Calculated properties

Formula; Space group; Case; Method; Remark; Result; experimental value
alpha-PbF2; Pnma; (010) surface, 7.7 Å film; HSE06@PBE; -; EA 1.9 eV; -
(11-20)-oriented InGaNAs surface; P3m1; 7.6 Å film; GGA-PBE; -; surface energy γ 0.4 J m-2; -
hexagonal antiperovskite Ba3NSb; P63/mmc; (11-20) surface, 11.4 Å film; GGA-PBE; -; surface energy γ 0.5 J m-2; -
NbW3Se2S2Te4; Pm; I substituting for Te (site 2 of 4), 25% I; SCAN; doubtful: the average over energy may be far from the value at the Fermi level itself, and can even change the other way; density of states within about 0.4 eV of the Fermi energy 0.407 states/eV per atom; -
GeSi2C2Sn; P3m1; -; GGA-PBEsol; -; density of states within about 0.4 eV of the Fermi energy 0.119 states/eV per atom; -
R8 Si; R-3; -; HSE03; -; computed electronic gap between occupied and empty levels 0.000 eV; -
TiTaSi2; P-6m2; neutral Ta_Ti, 36-atom cell, from the pure elements; PET-MAD-S 1.6 (machine-learned potential); -; E_f 0.3 eV; -
TlI; I4/mmm; Cd substituting for Tl, under +1% of biaxial strain in the (001) plane, 1 in 16; GGA-PBE; -; "lattice parameter a 5.089 Å; lattice constant c 7.062 Å; average bond length at the dopant site (6 nearest neighbors) 3.454 Å; ΔV_atom/V_atom -0.701 %"; -
MgO; Fm-3m; (001) surface, 4.3 Å film; HSE; -; EA 1.7 eV; MgO (Fm-3m): electron affinity = 1 eV
(100)-oriented alpha-cristobalite-like CO2 surface; -; 9.9 Å film; r²SCAN; -; EA 3.2 eV; -
zinc-blende GaN; F-43m; (110) surface, 6.4 Å film; HSE06@PBE; -; IP 6.6 eV; "GaN (P63mc): ionisation energy = 7.5 eV (p-type; sum of electron affinity and band gap)"
ZnWO4; C2/c; sheet, 2 layers; CHGNet 0.3.0+D3(BJ) (machine-learned potential); -; cleavage energy 0.4 J m-2; -
AgSO3F; C2/m; sheet, 1 layer; DFT-LDA; -; EA 4.9 eV; -
(001)-oriented B20 OsSi surface; -; 9.5 Å film; GGA-PBEsol; -; vacuum work function 5.0 eV; -
LiBiI4; Imma; -; PET-MAD-S 1.6+D3(BJ) (machine-learned potential); -; "Voigt–Reuss–Hill shear modulus 8.18 GPa; Young's modulus (Voigt–Reuss–Hill average) 20.66 GPa; Γ-point frequency of the computational cell's topmost phonon branch 237.2 cm-1; ν_VRH 0.262; longitudinal sound speed in the polycrystalline material 2.167 km/s; transverse acoustic velocity vT in polycrystalline form 1.230 km/s"; -
ordered Ge0.25Si0.75; P2/m; P_Si (next to 1 Ge and 3 Si), 1 in 24; r2SCAN+SOC; doubtful: it includes the strain energy of another functional's geometry; substitution energy 0.4 eV; -
HfNbCN; R3m; neutral O_i, 28-atom cell, from the pure elements; SCAN; doubtful: it includes the strain energy of another functional's geometry; E_f 0.2 eV; -
MgCuAl2; -; (001) film, about 14 Å thick, with Cd for the outermost Al; GGA-PBEsol; -; density of states within about 0.2 eV of the Fermi energy 0.401 states/eV per atom; -
TaWTe4; P-6m2; Sb_W, 1 in 4; DFT-LDA; doubtful: it includes the strain energy of another functional's geometry; substitution energy 2.1 eV; -
PdNi5; P2/m; -; MEAM (force field); -; lowest ω_opt(Γ) (< 0 if imaginary) 117.6 cm-1; -
GeSb2Te4; R3m; -; r2SCAN+rVV10; -; E_f -0.1 eV atom⁻¹; GeSb2Te4 (layered tetradymite-like, R-3m): formation enthalpy = -79.14 kJ/mol (298 K, silver-saturated, extrapolated from 455-505 K, EMF of galvanic cells)
(10-10)-oriented Ba2TiNbS6 surface; P-3m1; 11.5 Å film; DFT-LDA; -; surface energy γ 0.4 J m-2; -
Mg2GeSiN4; Pc; neutral V_N (site 4 of 4), 32-atom cell; HSE06@PBE; -; "computed largest energy gap near the Fermi level 1.901 eV; computed electronic gap between occupied and empty levels 1.063 eV; total spin moment ms of the cell 1 μB; maximum spin magnetic moment on a single atom 0.144 μB"; -
wilkmanite (Ni3Se4); -; Br_Se (4-fold site), 1 in 16; r²SCAN; -; density of states within about 0.4 eV of the Fermi energy 0.624 states/eV per atom; -